Calculated properties

| crystal | functional | remark | bulk static dielectric constant of the film material along the film normal | surface-normal component of the film material's bulk electronic dielectric tensor |
|---|---|---|---|---|
| AlGaN$_2$(100) (Pmc2$_1$) on top of CoSi$_2$(110) (Fm-3m), which rearranged | r2SCAN+rVV10 | this method missed its lab check | 8.63 | 4.74 |
| P4/nmm LaOCl(001) on Im-3m Fe(100) | r2SCAN+rVV10 | this method missed its lab check | 10.5 | 3.95 |
| Ca(OH)$_2$(0001) (P-3m1) on top of Ta(110) (Im-3m) | r2SCAN+rVV10 | this method missed its lab check | 4.34 | 2.49 |
| Fd-3m MgAl2O4(100) on Fm-3m Cu(100) | r2SCAN+rVV10 | this method missed its lab check | 7.88 | 2.94 |
| BiOCl(001) (P4/nmm) on top of Ti(10-11) (P6$_3$/mmc) | r2SCAN+rVV10 | this method missed its lab check | 11.8 | 4.77 |
| LaOBr(001) (P4/nmm) on top of WN(10-10) (P-6m2) | r2SCAN+rVV10 | this method missed its lab check | 11.1 | 4.27 |
| LaLuO$_3$(100) (Pnma) on top of Al(110) (Fm-3m) | r2SCAN+rVV10 | this method missed its lab check | 25.0 | 4.44 |
| P42/nmc HfO2(001), distorted by relaxation, on P63/mmc Ti(0001) | r2SCAN+rVV10 | this method missed its lab check | 16.9 | 4.48 |